Computed values

[r2SCAN with spin-orbit coupling, by independent particles and with the shift to HSE06's gap, where absorption reaches 1 per μm] Bi6MoO9Cl6 (space group C2/m, #12), gap: HSE06, wavelength: 589, thickness: 500 (remark: by direct transitions alone, 0.49 eV above the indirect gap): photon energy at which the absorption coefficient reaches 1 μm⁻¹ with spin-orbit coupling = 3.63 eV
[r2SCAN with spin-orbit coupling, by independent particles and with the shift to G0W0's gap, where absorption reaches 1 per μm] CaBi2MgCdI2Br10 (space group C2), gap: G0W0, wavelength: 589, thickness: 500 (remark: by direct transitions alone, 0.14 eV above the indirect gap): photon energy at which the absorption coefficient reaches 1 μm⁻¹ with spin-orbit coupling = 3.35 eV